Simulation summary

WMoSSe3 (space group Pmn21), sheet, 2 layers; PBE+D3(BJ) (remark: doubtful); ionization potential (IP): 4.74 eV
HfZrGe2O8 (space group I-4m2, tetragonal); PBE; calculated VBM–CBM gap: 3.75 eV
TiCrO4 (space group Cmmm, orthorhombic), (100) surface plane, 12.7 Å thin film; optB88-vdW; net spin moment: 0.33 μ_B/atom
WSiC2 (space group R3m), (11-20) surface, 6.2 Å film; PBEsol; mean nearest-neighbour distance: 1.879 Å; slab thickness between the outermost nuclei: 4.885 Å; smallest interatomic separation: 1.803 Å
W5Mo (space group Cmmm, orthorhombic); PBE; atomic volume: 16.1 Å^3/atom
TiMo (space group P21/m), (001) surface, 5.1 Å film; PBE; surface energy: 2.30 J m-2
MoTe2, sheet; r2SCAN; N(E) within ~0.4 eV of EF: 0.237 states/eV per atom
Zr2SSe2Te (space group Pm); SCAN (remark: doubtful); N(E) within ~0.2 eV of EF: 0.080 states/eV per atom